First-principles data

* film of trigonal Te(101̄0) on monoclinic In₆S₇(001): r2SCAN+rVV10 with HSE06 band edges VBO (Te relative to In₆S₇) 0.519 eV, CBO (Te relative to In₆S₇) 0.226 eV